First-principles data

simple cubic barium bismuthate, at 16 GPa by r²SCAN -> reflectance R at λ = 589 nm 5.631 %, real part of the complex refractive index at 589 nm 0.642, 589 nm extinction coefficient 0.159, real part of the complex refractive index at 193 nm 2.278, 193 nm extinction coefficient 0.719
intermetallic Ca2ZnSn in Fm-3m by LDA -> reflectance R at λ = 589 nm 52.50 %, real part of the complex refractive index at 589 nm 2.823, 589 nm extinction coefficient 3.026, real part of the complex refractive index at 193 nm 0.711, 193 nm extinction coefficient 1.367
titanium palladium germanide TiPdGe in Pnma by PBEsol -> reflectance R at λ = 589 nm 55.15 %, real part of the complex refractive index at 589 nm 3.291, 589 nm extinction coefficient 3.308, real part of the complex refractive index at 193 nm 1.523, 193 nm extinction coefficient 1.984
Ir3Sn7 in Im-3m by r²SCAN -> reflectance R at λ = 589 nm 51.23 %, real part of the complex refractive index at 589 nm 5.027, 589 nm extinction coefficient 2.216, real part of the complex refractive index at 193 nm 1.249, 193 nm extinction coefficient 2.795
CsAu2PO4 in I-42m by PBEsol -> reflectance R at λ = 589 nm 18.77 %, real part of the complex refractive index at 589 nm 2.474, 589 nm extinction coefficient 0.335, real part of the complex refractive index at 193 nm 2.108, 193 nm extinction coefficient 0.920
tungsten digermanide (WGe2) in Pnma by r²SCAN-L -> reflectance R at λ = 589 nm 47.53 %, real part of the complex refractive index at 589 nm 5.079, 589 nm extinction coefficient 1.329, real part of the complex refractive index at 193 nm 1.825, 193 nm extinction coefficient 3.639
Sr2Ni2GeSi in P4mm by r²SCAN -> reflectance R at λ = 589 nm 49.53 %, real part of the complex refractive index at 589 nm 1.540, 589 nm extinction coefficient 2.399, real part of the complex refractive index at 193 nm 1.426, 193 nm extinction coefficient 1.377
zinc titanium oxide ZnTi2O4 in Cmcm by r²SCAN -> reflectance R at λ = 589 nm 40.12 %, real part of the complex refractive index at 589 nm 1.252, 589 nm extinction coefficient 1.814, real part of the complex refractive index at 193 nm 2.351, 193 nm extinction coefficient 1.036